Calculated properties

Formula  Symmetry  Case  Theory  Remark  E_form [eV per atom]
HfNb2Te6  C2/m  sheet, 1 layer  HSE06+D3(BJ)  doubtful: it includes the strain energy of another functional's geometry  -0.41
monoclinic AgCuIn2Se2Te2  C2  -  MACE-MPA-0 (machine-learned potential)  -  -0.37
tetragonal ordered Ba0.5Ca0.5Te2  P4/nbm  -  PBEsol  -  -1.13
orthorhombic ordered Si0.25Ge0.75C  Amm2  -  RPA@r²SCAN  -  0.23
trigonal Mn2Fe5Co  P3m1  -  r2SCAN  -  0.56
cubic Ag4TeO4S  P2_13  -  LDA  doubtful: it includes the strain energy of another functional's geometry  -0.80
tetragonal Rb4GaI5  I4  -  MS-PBEl  doubtful: it includes the strain energy of another functional's geometry  -1.34
tetragonal V5Cr4Ni  P4/mmm  -  HSE06  doubtful: it includes the strain energy of another functional's geometry  0.31
AgCu  R-3m  -  r²SCAN+rVV10  -  0.10
PdCu4  C2/m  -  LDA  doubtful: it includes the strain energy of another functional's geometry  -0.05
Y4InS3  I4/mmm  -  PBEsol  -  -1.67
monoclinic Cd4Sn2SeS7  Pm  -  r2SCAN  -  -0.63
hexagonal SrPdGa  P-62m  -  HSE06  -  -0.68
monoclinic SbAs2Se6  C2/c  -  PET-MAD-S 1.6 (machine-learned potential)  -  -0.04
monoclinic Sr2GaTe4  P2_1/m  -  PET-OMAD-S (machine-learned potential)  -  -1.05
cubic Fr3Bi  Fm-3m  -  BEEF-vdW  doubtful: it includes the strain energy of another functional's geometry  -0.24
orthorhombic Ba2CdSb2  Cmc2_1  -  HSE06  -  -1.04
Mn3CoSe4  P-43m  -  WC  not the ground state; doubtful: it includes the strain energy of another functional's geometry  -0.21
MgScNi  P4/mmm  -  PBEsol  -  -0.24
monoclinic Ti2NbC  C2/m  -  OFR2  doubtful: it includes the strain energy of another functional's geometry  -0.51
Co8Fe4Si3Ge  Pm-3m  -  LAK  -  -0.32
tetragonal In5Sn3  P4/mmm  -  HSE06  -  0.06
rhombohedral BaBi2Al2O7  R32  -  vdW-DF2  -  -2.50
LaCu2SnSb  P4/nmm  -  MACE-MPA-0 (machine-learned potential)  -  -0.54